- Hf₃PdNi₂Al₃(101̄0) (P6̄2m), 12.0 Å slab: DFT (PBEsol) theoretical VBM–CBM gap 0.00 eV
- Mg₅Rh₄In(110) (P4/mmm), 6.6 Å slab: HISS theoretical VBM–CBM gap 0.00 eV
- Mg3La3PdIn2 (P-62m), (10-10) surface, 19.8 Å film: r2SCAN+SOC theoretical VBM–CBM gap 0.00 eV
- MgWO4 (C2/c): HSE06+D3 theoretical VBM–CBM gap 5.54 eV [experiment: MgWO4 (wolframite, P2/c): band gap = 4.06 eV (direct, optical absorption)]
- Al₅NP₃As(010) (Imm2), 5.7 Å slab: HSE12 theoretical VBM–CBM gap 0.59 eV
- Sc2ZnGa (Fm-3m): DFT-LDA theoretical VBM–CBM gap 0.00 eV
- HfTi5Ga6 (Immm), (001) surface, 6.0 Å film: HSE06 hybrid DFT theoretical VBM–CBM gap 0.00 eV
- Sn₂ZrF₈ (C2/m), two-dimensional (2D) nanosheet, 1L: rVV10 theoretical VBM–CBM gap 4.52 eV